First-principles data

monoclinic Ca2FeN2 (space group C2/m) / HSE06 hybrid DFT / calculated least direct gap: 1.66 eV
tetragonal Ag2CuSbS4 (space group I-4) / HSE06 hybrid DFT / calculated least direct gap: 0.88 eV
Ba2GeO4 (space group I4/mmm) / r2SCAN0 / calculated least direct gap: 5.96 eV / density: 6.70 g/cm³ / energy above competing phases: 161 meV/atom [lab value: Ba2GeO4 (orthorhombic, Pnma): density = 5.71 g/cm³]
cubic ZnMnCr4S8 (space group F-43m) / HSE06 hybrid DFT / calculated least direct gap: 1.85 eV
monoclinic Sb4Te3Se3 (space group Cm) / HSE06+D3 / calculated least direct gap: 0.19 eV / calculated band gap with spin-orbit coupling: 0.19 eV / density: 6.59 g/cm³ / energy above competing phases: 5 meV/atom [lab value: Sb2Se1.5Te1.5 (alloy): optical gap = 0.09 eV (optical properties)]
cubic Y3ScO6 (space group Ia-3) / HSE06 hybrid DFT / calculated least direct gap: 5.40 eV / calculated band gap with spin-orbit coupling: 5.39 eV / density: 4.81 g/cm³ / energy above competing phases: 28 meV/atom
cubic Pb2MnWO6 (space group Fm-3m) / r2SCAN+U / calculated least direct gap: 1.69 eV
tetragonal AgHg2GaS4 (space group I-42m) / HSE06 hybrid DFT / calculated least direct gap: 1.22 eV